Calculated properties

Crystal	Case	Functional	Remark	Total spin population on the Co atoms [electrons]	Total spin population on the Hf atoms [electrons]	Total spin population on the O atoms [electrons]
baddeleyite-type HfO₂	cobalt incorporated on the hafnium sublattice (CoHf), spin-3/2 center with charge +2 and roughly C1 symmetry	HSE06 hybrid DFT	a lower, rearranged state exists; the ground state is unsure	1.09	-0.04	1.95